Calculations on Fe3B (space group Pnma) (+1% uniaxial strain along [001]) with MACE-MPA-0 (machine-learned potential) yield a ΔE vs. the undeformed cell of 0.656 meV atom⁻¹ and a uniaxial stress (tension positive) of 2.145 GPa.
With PET-OMat-S+D3(BJ) (machine-learned potential), we obtain for trigonal HfSSe5Sn2 (space group No. 156) (+1.5% axial strain along [1-100] at fixed cross-section) a ΔE vs. the undeformed cell of 1.957 meV atom⁻¹ and a uniaxial stress (tension positive) of 1.675 GPa.
Calculations on hexagonal Co3Si (space group No. 194) (+1.5% uniaxial deformation along [1-100]) with GFN1-xTB (tight binding) yield a ΔE vs. the undeformed cell of 1.690 meV atom⁻¹ and a uniaxial stress (tension positive) of 3.061 GPa.
Calculations on cubic perovskite strontium metasilicate (-1.5% equibiaxial strain in (001)) with PET-OMAD-S (machine-learned potential) yield a ΔE vs. the undeformed cell of 5.002 meV atom⁻¹ and a half-trace of the in-plane stress tensor (compression negative) of -5.568 GPa.
Calculations on tetragonal Al3CoPtRu (space group No. 99) (+3% equibiaxial strain in (001)) with PET-OMat-S (machine-learned potential) yield a ΔE vs. the undeformed cell of 23.48 meV atom⁻¹ and a half-trace of the in-plane stress tensor (compression negative) of 9.180 GPa.
With DFT-PBEsol, we obtain for Li5HCl4 (space group I4/mmm) (-1% uniaxial strain along [110]) a ΔE vs. the undeformed cell of 0.324 meV atom⁻¹ and a uniaxial stress (tension positive) of -0.574 GPa.
Calculations on cubic barium silicide (+1.2% equibiaxial strain in (001)) with PET-OMat-S (machine-learned potential) yield a ΔE vs. the undeformed cell of 1.682 meV atom⁻¹ and a half-trace of the in-plane stress tensor (compression negative) of 0.858 GPa.
With DFT-r2SCAN, we obtain for ramsdellite titanium(IV) oxide (space group No. 62) (+1% equibiaxial strain in (100)) a ΔE vs. the undeformed cell of 1.740 meV atom⁻¹ and a half-trace of the in-plane stress tensor (compression negative) of 2.418 GPa.
With PET-OMat-S (machine-learned potential), we obtain for orthorhombic S3SeSnV (space group No. 46) (-2% equibiaxial strain in (001)) a ΔE vs. the undeformed cell of 3.321 meV atom⁻¹ and a half-trace of the in-plane stress tensor (compression negative) of -1.216 GPa.
Calculations on scheelite-type NaO4I (space group I41/a) (+0.5% biaxial strain in the (001) plane) with DFT-PBEsol yield a ΔE vs. the undeformed cell of 0.023 meV atom⁻¹ and a half-trace of the in-plane stress tensor (compression negative) of 0.301 GPa.
With DFT-PBEsol, we obtain for orthorhombic BeCdSe3Zn (space group No. 44) (-3.6% axial strain along [010] at fixed cross-section) a ΔE vs. the undeformed cell of 10.26 meV atom⁻¹ and a uniaxial stress (tension positive) of -4.090 GPa.
With DFT-PBEsol, we obtain for HgZn3S3Te (space group R3m) (-1.6% biaxial strain in the (0001) plane) a ΔE vs. the undeformed cell of 4.160 meV atom⁻¹ and a half-trace of the in-plane stress tensor (compression negative) of -1.615 GPa.
Calculations on alpha-cristobalite silicon(IV) oxide (space group No. 92) (shear strain of +2.25% between the [001] and [100] directions) with PET-OMat-S+D3(BJ) (machine-learned potential) yield a ΔE vs. the undeformed cell of 1.492 meV atom⁻¹ and a shearing stress (τ) of 1.533 GPa.
Calculations on trigonal Au2Ca3Mg2P4 (space group No. 164) (shear strain of +1.2% between the [0001] and [1-100] directions) with GAM yield a ΔE vs. the undeformed cell of 0.264 meV atom⁻¹ and a shearing stress (τ) of 0.334 GPa.
Calculations on monoclinic CoNi3Si4Ti4 (space group No. 6) (-4.5% axial strain along [010] at fixed cross-section) with PET-OMat-S (machine-learned potential) yield a ΔE vs. the undeformed cell of 20.72 meV atom⁻¹ and a uniaxial stress (tension positive) of -11.61 GPa.
Calculations on tetragonal Sb2TaTi5 (space group No. 115) (+2% uniaxial deformation along [001]) with MACE-MPA-0 (machine-learned potential) yield a ΔE vs. the undeformed cell of 4.287 meV atom⁻¹ and a uniaxial stress (tension positive) of 3.864 GPa.
Calculations on MgPd4Ag4 (space group I4/mmm) (-1.5% biaxial strain in the (110) plane) with EAM (force field) yield a ΔE vs. the undeformed cell of 2.438 meV atom⁻¹ and a half-trace of the in-plane stress tensor (compression negative) of -1.678 GPa.
Calculations on Ni4Cu3Zn (space group I4/mmm) (-1.6% biaxial strain in the (100) plane) with MACE-MPA-0 (machine-learned potential) yield a ΔE vs. the undeformed cell of 6.110 meV atom⁻¹ and a half-trace of the in-plane stress tensor (compression negative) of -5.489 GPa.
With PET-OMat-S (machine-learned potential), we obtain for orthorhombic BaCu3O4 (space group No. 65) (-1.5% uniaxial deformation along [100]) a ΔE vs. the undeformed cell of 2.052 meV atom⁻¹ and a uniaxial stress (tension positive) of -2.802 GPa.
Calculations on La2WO6 (space group Pmn21) (-2.25% biaxial strain in the (001) plane, other dimensions held) with MACE-MPA-0 (machine-learned potential) yield a ΔE vs. the undeformed cell of 14.16 meV atom⁻¹ and a half-trace of the in-plane stress tensor (compression negative) of -6.815 GPa.
Calculations on hexagonal Co3V (space group No. 194) (-1.5% equibiaxial strain in (0001)) with DFT-r2SCAN yield a ΔE vs. the undeformed cell of 9.538 meV atom⁻¹ and a half-trace of the in-plane stress tensor (compression negative) of -10.11 GPa.
Calculations on In2SbAs (space group P-4m2) (+0.5% uniaxial strain along [110]) with DFT-r2SCAN yield a ΔE vs. the undeformed cell of 0.064 meV atom⁻¹ and a uniaxial stress (tension positive) of 0.181 GPa.
With SevenNet-0 (machine-learned potential), we obtain for tetragonal SrSnO3 (space group I4/mcm) (-1.5% biaxial strain in the (001) plane) a ΔE vs. the undeformed cell of 4.795 meV atom⁻¹ and a half-trace of the in-plane stress tensor (compression negative) of -3.790 GPa.
With Stillinger-Weber (force field), we obtain for CdHgSSe (space group Ima2) (+2% biaxial strain in the (001) plane) a ΔE vs. the undeformed cell of 5.630 meV atom⁻¹ and a half-trace of the in-plane stress tensor (compression negative) of 1.674 GPa.